Computed values

According to r2SCAN+rVV10, calcium barium telluride (Ca4BaTe5) (space group I4/mmm) has a formation energy per atom of -1.91 eV atom⁻¹.

According to r2SCAN, In5P2Sb3 (space group I-4m2) has a formation energy per atom of -0.25 eV atom⁻¹.